With PBEsol on HSE06 geometries, we obtain for Cu incorporated on the Y sublattice in cubic yttria (charge +2, spin 1, on the Y site with 6 O at a mean 2.28 Å, about C1 symmetry, nucleus: Y with 6 O at 2.18 to 2.36 Å, 2.27 Å from the atom with the most spin) (remark: hardly checked against measurements for such a metal; a lower, rearranged state exists; the isotropic part lacks core polarization) a ⁸⁹Y Fermi contact coupling a_iso of 5.03 MHz and an axial component b of the ⁸⁹Y hyperfine tensor (where A∥ = a + 2b) of -1.04 MHz.